Simulation summary

Within r2SCAN meta-GGA, ZrFeAl4 (Pmma) is found to have a Zr 4d orbital occupancy per atom of 3.1, a barycentre of the filled part of the Zr 4d band referenced to the Fermi energy of -2.42 eV, a Fe 3d orbital occupancy per atom of 7.2, a barycentre of the filled part of the Fe 3d band referenced to the Fermi energy of -2.00 eV, an Al 3p orbital occupancy per atom of 2.2 and a barycentre of the filled part of the Al 3p band referenced to the Fermi energy of -4.01 eV.